Task: estimate the RPBE//r2SCAN+rVV10 result for the reaction 1/2 Br2(g) → Br(surface) on initially bare Ag(111), after adsorbing 4.6 Br per nm² (0.86 nm² cell) (remark: r2SCAN+rVV10 missed its lab check).
Answer: mean reaction energy (from zero up to this coverage) -1.16 eV and mean reaction energy (from 3.5 per nm² up to this coverage) -1.15 eV

Q: What does rev-vdW-DF2//r2SCAN+rVV10 give for the reaction HF(g) → F(surface) + 1/2 H2(g) on F-covered Nb(110) at a coverage of 3.3 F atoms/nm², starting from the clean surface (0.92 nm² surface cell) (remark: r2SCAN+rVV10 missed its lab check)?
A: The mean reaction energy (from zero up to this coverage) is -2.06 eV.

Q: What does RPBE//r2SCAN+rVV10 give for the reaction 1/2 H2(g) → H(surface) on initially bare cubic TaN(100), after adsorbing 20.8 H per nm² (0.77 nm² cell) (remark: not checked against measurements; a rebuilt layer, which a real surface needn't reach; r2SCAN+rVV10's magnetism here may be an artefact; the slab may be too thin; the starting surface has a lower form)?
A: The mean reaction energy (from zero up to this coverage) is -0.32 eV and the mean reaction energy (from 15.6 per nm² up to this coverage) is -0.37 eV.

Q: What does r2SCAN+rVV10 give for the reaction H(surface) + 1/2 F2(g) → F(surface) + 1/2 H2(g) on Ge(111):H (one H per top Ge atom) after 4.8 nm⁻² of the H is displaced by F (1.25 nm² surface cell) (remark: this method missed its lab check on metals)?
A: The mean reaction energy (from zero up to this coverage) is -3.16 eV.

Task: estimate the rev-vdW-DF2//r2SCAN+rVV10 result for the reaction O(surface) + 2 HF(g) → 2 F(surface) + H2O(g) on fluorinated ZnO(10-10) (wurtzite, rearranged, with F) following O → 2 F substitution at 3.0 sites/nm² (1.34 nm² surface cell) (remark: not checked against measurements; a rebuilt layer, which a real surface needn't reach).
Answer: mean reaction energy (from zero up to this coverage) -0.81 eV

Task: estimate the r2SCAN+rVV10 result for the reaction 1/2 N2(g) → N(surface) on N-covered Rh(100) at a coverage of 3.5 N atoms/nm², starting from the clean surface (1.15 nm² surface cell) (remark: this method missed its lab check; its electronic state is in doubt).
Answer: mean reaction energy (from zero up to this coverage) -0.71 eV and mean reaction energy (from 0.9 per nm² up to this coverage) -0.71 eV

Q: What does rev-vdW-DF2//r2SCAN+rVV10 give for the reaction HCl(g) → HCl(surface, split or whole) on hydroxyl-terminated monoclinic ZrO2(-111) with 4.5 bridging OH/nm², loaded with 3.0 HCl/nm² (1.33 nm² surface cell) (remark: not checked against measurements; a rebuilt layer, which a real surface needn't reach)?
A: The mean reaction energy (from zero up to this coverage) is -1.59 eV and the mean reaction energy (from 1.5 per nm² up to this coverage) is -1.52 eV.

Task: estimate the r2SCAN+rVV10 result for the reaction Cl(g) → Cl(surface) on initially bare CoSi2(111), ending in a Si-Co-Si trilayer, after adsorbing 0.9 Cl per nm² (1.10 nm² cell) (remark: not checked against measurements).
Answer: mean reaction energy (from zero up to this coverage) -3.45 eV

Q: What does r2SCAN+rVV10 give for the reaction HBr(g) → Br(surface) + 1/2 H2(g) on Br-covered Pd(111) at a coverage of 1.3 Br atoms/nm², starting from the clean surface (0.79 nm² surface cell) (remark: this method missed its lab check; its electronic state is in doubt; r2SCAN+rVV10's magnetism here may be an artefact)?
A: The mean reaction energy (from zero up to this coverage) is -1.62 eV.

Task: estimate the r2SCAN+rVV10 result for the reaction N(surface) + 3 HBr(g) → 3 Br(surface) + NH3(g) on initially bare GaN(10-10), after replacing 1.0 N per nm² by 3 Br each (0.99 nm² surface cell) (remark: not checked against measurements).
Answer: mean reaction energy (from zero up to this coverage) -4.77 eV

Task: estimate the r2SCAN+rVV10 result for the reaction O(surface) + H2S(g) → S(surface) + H2O(g) on initially bare tetragonal SrTiO3(001), SrO-ended, after replacing 5.0 O per nm² by S (1.21 nm² cell) (remark: not checked against measurements).
Answer: mean reaction energy (from zero up to this coverage) -0.75 eV and mean reaction energy (from 2.5 per nm² up to this coverage) -0.38 eV

Task: estimate the RPBE//r2SCAN+rVV10 result for the reaction HF(g) → F(surface) + 1/2 H2(g) on F-covered Au(100) at a coverage of 3.0 F atoms/nm², starting from the clean surface (1.34 nm² surface cell) (remark: r2SCAN+rVV10 missed its lab check).
Answer: mean reaction energy (from zero up to this coverage) 1.02 eV

Q: What does HSE06//r2SCAN+rVV10 give for the reaction HBr(g) → HBr(surface, split or whole) on initially clean anatase TiO2(001) after adsorption of 10.9 HBr/nm² (1.28 nm² surface cell) (remark: not checked against measurements; a lower structure may exist; a rebuilt layer, which a real surface needn't reach; the starting surface has a lower form)?
A: The mean reaction energy (from zero up to this coverage) is -0.71 eV and the mean reaction energy (from 7.0 per nm² up to this coverage) is -0.14 eV.

Q: What does RPBE//r2SCAN+rVV10 give for the reaction OH(surface) + HBr(g) → Br(surface) + H2O(g) on hydroxylated MgO(111), with 13.1 bridging OH per nm², after replacing 3.3 OH per nm² by Br (0.92 nm² cell) (remark: not checked against measurements)?
A: The mean reaction energy (from zero up to this coverage) is 0.04 eV and the mean reaction energy (from 1.1 per nm² up to this coverage) is 0.21 eV.

Q: What does RPBE//r2SCAN+rVV10 give for the reaction H(g) → H(surface) on initially unpassivated 4H-SiC(11-20) with 1.9 nm⁻² adsorbed H (1.07 nm² surface cell) (remark: r2SCAN+rVV10 missed its lab check on metals)?
A: The mean reaction energy (from zero up to this coverage) is -3.37 eV.

Q: What does r2SCAN+rVV10 give for the reaction O(surface) + 2 HBr(g) → 2 Br(surface) + H2O(g) on La2O3(0001) (hexagonal), starting from the bare surface, with 3.3 O per square nanometre exchanged for 2 Br apiece (1.20 nm² surface cell) (remark: not checked against measurements; a rebuilt layer, which a real surface needn't reach)?
A: The mean reaction energy (from zero up to this coverage) is -3.06 eV and the mean reaction energy (from 1.7 per nm² up to this coverage) is -3.26 eV.